Simulation summary

DFT (PBEsol) predicts that Nb3 Sc2 Sr5 Te5 (No. 139) has a surface energy of the lowest termination of the easiest face of 0.33 J/m² and a work function of the lowest termination of the easiest face of 2.92 eV. r2SCAN meta-GGA predicts that Co1 Ru1 Sc2 (No. 225) has a bulk modulus of 115 GPa. the study of adsorption in HSE06 (starting from r²SCAN's structures) predicts that Mn1 O16 Ti7(20-1) (No. 11) has an adsorption energy of H2O by HSE06 of -0.76 eV, an adsorption energy of NH3 by HSE06 of -1.28 eV and an adsorption energy of H2O less that of NH3 by HSE06 of 0.52 eV. r²SCAN+U+rVV10 gives Cu14 Mg1 O16 (No. 1) a magnetic moment of 0.00 μB/atom. r2SCAN meta-GGA predicts that BaHf(PO4)2 (C2/m) has a magnetic moment of 0.00 μB/atom. HSE06 with spin-orbit coupling gives S1 Te1 (No. 152) an excess of the least direct gap over the band gap by HSE06 with spin-orbit coupling of 0.33 eV and a narrowing of HSE06's band gap by spin-orbit coupling of 0.03 eV. r²SCAN+rVV10 predicts that LiZn2GaS4 (Pmn21) has a bulk modulus of 64 GPa. HSE06 hybrid DFT predicts that Hf2 K1 La1 O6 (No. 11) has a calculated least direct gap of 5.35 eV, a calculated band gap with spin-orbit coupling of 5.21 eV, a density of 7.59 g/cm³ and an energy above competing phases of 152 meV/atom. derived from HSE06, and from the study of self-trapping (r²SCAN, with the carrier's self-interaction removed) predicts that B2 Nb1 O6 Rb1 (No. 33) has a calculated band gap less the depth of the self-trapped hole's level of 2.37 eV. r2SCAN meta-GGA predicts that Mg4 N4 Ti1 (No. 63) has a formation energy of -1.08 eV/atom. r2SCAN meta-GGA gives Al1 La1 P2 (No. 62) a formation energy of -1.18 eV/atom. r²SCANh gives SmY3Ti4O14 (R-3m) (remark: 4f moments left out) a magnetic moment of 0.00 μB/atom. r²SCAN+rVV10 predicts that As1 Hg1 Sb1 (No. 160) (remark: with most of the surface rearranged) has an elongation of the equilibrium shape of 1, a flatness of the equilibrium shape of 1.65, a share of the equilibrium shape on its main form of face of 34 %, a mean surface energy of the equilibrium shape of 0.34 J/m² and a formation energy of a 5 nm particle of 0.150 eV per atom. HSE06 hybrid DFT predicts that Lu2TeSI2 (P21/m) has a calculated least direct gap of 2.45 eV and a density of 5.28 g/cm³. r2SCAN meta-GGA gives B3 C3 Li2 (No. 193) a magnetic moment of 0.00 μB/atom. r²SCAN+U+rVV10 predicts that Cr1 F6 Na1(101) (No. 132) has a surface energy of 0.28 J/m2.